Computed values

PBEsol gives a sheet of TaSSe (remark: doubtful) a work function φ of 5.74 eV.

PBEsol predicts that the (10-10) rhombohedral AlZn$_{2}$AgLa$_{4}$ surface [R-3m, #166] (4.6 Å film) has a work function φ of 2.88 eV.